DFT results

Task: estimate the RPBE result for a NiAl bicrystal (CsCl structure type) with Al atoms replaced by Si at its Σ9 (221)[1-10] symmetric tilt boundary (1.35 at/nm² of solute) (remark: not checked against measurements; a lower structure may exist).
Answer: lowest segregation energy relative to the same kind of site in bulk NiAl (negative if bound) -0.40 eV